{"compound": "oxygen vacancy with incorporated sulfur near the interface between amorphous Al₂O₃ and the amorphous InGa₃Zn₂O₈ beneath it", "system": "0.7 Å from interface 1 on the amorphous Al₂O₃ side", "method": "HSE", "remark": "one site in one model; a lower state of another sort isn't counted; a lower structure may be missing; the passivant doesn't stay bonded at the defect; includes a wider rearrangement of the stack; an unsure charge correction; not checked against measurements", "Eb(S) at EF = EV of a-InGa₃Zn₂O₈ (vs. free S atom, Eb > 0 means bound) [eV]": 9.75, "detachment energy of sulfur as a free atom when the Fermi level lies at midgap of amorphous InGa₃Zn₂O₈ [eV]": 4.03}
{"compound": "V_O + S near the Si₄O₅N₂/Si(001) interface", "system": "0.3 Å from interface 1 on the amorphous Si₄O₅N₂ side", "method": "HISS", "remark": "one site in one model; not checked against measurements", "Eb(S) at constant q = 0 (vs. free S atom, Eb > 0 means bound) [eV]": 3.95, "energy gained on binding a free sulfur atom when the Fermi level lies at the valence band maximum of silicon [eV]": 3.95, "energy required to remove S as a free atom with EF at the center of the Si bandgap [eV]": 3.95, "energy gained on binding a free sulfur atom when the Fermi level lies at the conduction band minimum of silicon [eV]": 3.95}
{"compound": "As dangling bond (backed by one As, one Ga and one In) with added S near the interface of Al₂O₃ on As-terminated In₀.₅Ga₀.₅As(001)", "system": "0.9 Å beneath the top (001) surface of In₀.₅Ga₀.₅As, As-terminated, in contact with Al₂O₃, interface 1", "method": "HSE", "remark": "one site in one model; the site was built around H, so may be tight; a lower structure may be missing; the passivant also bonds to other atoms; not checked against measurements", "Eb(S) at constant q = -1 (vs. free S atom, Eb > 0 means bound) [eV]": 3.81, "S removal energy referenced to the free atom at EF = (Ec + Ev)/2 of In₀.₅Ga₀.₅As (positive if bound) [eV]": 3.81, "Eb vs. free S atom (EF = Ec of In₀.₅Ga₀.₅As, > 0 if bound) [eV]": 3.81}
{"compound": "oxygen vacancy with an added sulfur atom near the interface of monoclinic HfO₂(001) deposited on amorphous SiO₂", "system": "z = 0.2 Å into m-HfO₂, with z = 0 at interface 1", "method": "HSE", "remark": "one site in one model; not checked against measurements", "Eb(S) at constant q = 0 (vs. free S atom, Eb > 0 means bound) [eV]": 4.92, "binding energy (positive if bound) relative to a free S atom (Fermi level at the CBM of monoclinic HfO2) [eV]": 4.45}